First-principles data

## barium neodymium iron oxide (Ba$_{2}$Nd$_{2}$Fe$_{4}$O$_{11}$) in Cmmm, No. 65, (110) surface plane
the study of adsorption in HSE06+D4 (starting from r2SCAN's structures) results
HSE06-D4 adsorption energy of OH: 0.17 eV

## gallium vanadium oxide (GaV$_{3}$O$_{9}$) in C2/c, No. 15, (100) surface plane
the study of adsorption in HSE06+D4 (starting from r2SCAN's structures) results
HSE06-D4 adsorption energy of OH: 1.29 eV

## strontium iron oxide (Sr$_{2}$Fe$_{2}$O$_{5}$) in Fmmm, No. 69, (012) surface plane, slab: large
the study of adsorption in HSE06+D4 (starting from r2SCAN's structures) results
HSE06-D4 adsorption energy of OH: 0.07 eV

## wolframite-type NbO$_{4}$Sc, (010) surface plane
the study of adsorption in HSE06+D4 (starting from r2SCAN's structures) results
HSE06-D4 adsorption energy of OH: 2.00 eV

## CaSn(BO3)2 in R-3, (01-12) surface
the study of adsorption in HSE06+D4 (starting from r2SCAN's structures) results
HSE06-D4 adsorption energy of OH: 1.45 eV

## corundum-type Mg$_{4}$O$_{9}$Ta$_{2}$, (0001) surface plane
the study of adsorption in HSE06+D4 (starting from r2SCAN's structures) results
HSE06-D4 adsorption energy of OH: 2.04 eV

## Ni5Cu3 in R-3m, (0001) surface
the study of adsorption in HSE06+D4 (starting from r2SCAN's structures) results
HSE06-D4 adsorption energy of OH: -0.87 eV
adsorption energy of chlorine from HSE06 with the D4 dispersion correction: -1.90 eV
difference in adsorption energies (Cl minus OH) at the HSE06-D4 level: -1.03 eV

## barium manganese ruthenium oxide (Ba$_{3}$Mn$_{2}$RuO$_{9}$) in R$\bar{3}$m, No. 166, (11$\bar{2}$0) surface plane, slab: large
the study of adsorption in HSE06+D4 (starting from r2SCAN's structures) results
HSE06-D4 adsorption energy of OH: -0.599 eV

## Y3GaO6 in Cmc21, (010) surface
the study of adsorption in HSE06+D4 (starting from r2SCAN's structures) results
HSE06-D4 adsorption energy of OH: 0.20 eV

## barium tantalum oxide (Ba$_{2}$Ta$_{2}$O$_{7}$) in Cmcm, No. 63, (100) surface plane
the study of adsorption in HSE06+D4 (starting from r2SCAN's structures) results
HSE06-D4 adsorption energy of OH: 0.98 eV

## Sr6YCr(BO3)6 in R-3, (11-20) surface
the study of adsorption in HSE06+D4 (starting from r2SCAN's structures) results
HSE06-D4 adsorption energy of OH: 0.77 eV

## ilmenite-type ZnTiO3 in R-3, (0001) surface
the study of adsorption in HSE06+D4 (starting from r2SCAN's structures) results
HSE06-D4 adsorption energy of OH: 2.28 eV

## AsBiMg$_{2}$O$_{6}$ in Cmcm, No. 63, (130) surface plane
the study of adsorption in HSE06+D4 (starting from r2SCAN's structures) results
HSE06-D4 adsorption energy of OH: 2.19 eV

## LiVMoO6 in P21/m, (001) surface, slab: large
the study of adsorption in HSE06+D4 (starting from r2SCAN's structures) results
HSE06-D4 adsorption energy of OH: 2.72 eV

## BO$_{4}$V in I$\bar{4}$, No. 82, (100) surface plane
the study of adsorption in HSE06+D4 (starting from r2SCAN's structures) results
HSE06-D4 adsorption energy of OH: 2.38 eV

## zinc nickel oxide (ZnNi$_{9}$O$_{10}$) in P$\bar{1}$, No. 2, (001) surface plane
the study of adsorption in HSE06+D4 (starting from r2SCAN's structures) results
HSE06-D4 adsorption energy of OH: -0.563 eV